Computed values

formula, space group, theory, result
rhombohedral La3 O6 Sc1, R-3, r2SCAN+rVV10, heat of formation -3.8 eV per atom
hexagonal Ba1 Ga2 O4, P6_322, r2SCAN+rVV10, volume per atom 16 Å^3/atom
rhombohedral Co1 Fe8 O16 Zn3, R3m, r2SCAN+U, volume per atom 11 Å^3/atom
(1 0 0) tetragonal Ca1 Hf4 O12 Sr3 surface, P4/mmm, r²SCAN, surface energy γ 1.2 J/m^2